Simulation summary

compound & method & remark & result \\
\hline
CCHCHCCCH$_2$CC(ads) → CCHCHCCCHCC(ads) + H(ads) on the Ir(211) surface & harmonic transition-state theory on optB88-vdW//rev-vdW-DF2 & the same calculation in rev-vdW-DF2 missed its lab check on barriers & log10 of the forward rate constant in s⁻¹ (200 °C) 2.7; log10 of the forward rate constant in s⁻¹ (300 °C) 4.5; log10 of the forward rate constant in s⁻¹ (400 °C) 5.9; log10 of the backward rate constant in s⁻¹ (300 °C, per site at unit coverages) 4.7 \\
H atom transfer from adsorbed PH$_3$ to the Al-terminated θ-CuAl$_2$(001) surface, leaving PH$_2$* & harmonic transition-state theory on r2SCAN+rVV10//rev-vdW-DF2 & the same calculation in rev-vdW-DF2 missed its lab check on barriers & log10 of the forward rate constant in s⁻¹ (200 °C) 6.2; log10 of the forward rate constant in s⁻¹ (300 °C) 7.2; log10 of the forward rate constant in s⁻¹ (400 °C) 8.0; log10 of the backward rate constant in s⁻¹ (300 °C, per site at unit coverages) 3.9; log10 of the reaction probability per collision from the gas (300 °C) -3.2 \\
reaction Mo(CH3C(CH2)(CH3)N)((CH3)3CN)* → Mo((CH3)3CN)* + CH3C(CH2)(CH3)N* on Mo/N-terminated β-Mo2N(001) & harmonic transition-state theory on r2SCAN+rVV10//rev-vdW-DF2 & the same calculation in rev-vdW-DF2 missed its lab check on barriers; the program warned about an electronic state & log10 of the forward rate constant in s⁻¹ (200 °C) -4.2; log10 of the forward rate constant in s⁻¹ (300 °C) -1.1; log10 of the forward rate constant in s⁻¹ (400 °C) 1.0; log10 of the backward rate constant in s⁻¹ (300 °C, per site at unit coverages) 10.3 \\
AlH(CH$_3$)$_2$Cl* → AlH(CH$_3$)Cl* + CH$_3$* on Al-terminated Al$_3$Ta(110) & harmonic transition-state theory on optB88-vdW//rev-vdW-DF2 & the same calculation in rev-vdW-DF2 missed its lab check on barriers & log10 of the forward rate constant in s⁻¹ (200 °C) 3.4; log10 of the forward rate constant in s⁻¹ (300 °C) 4.8; log10 of the forward rate constant in s⁻¹ (400 °C) 5.7; log10 of the backward rate constant in s⁻¹ (300 °C, per site at unit coverages) 2.6 \\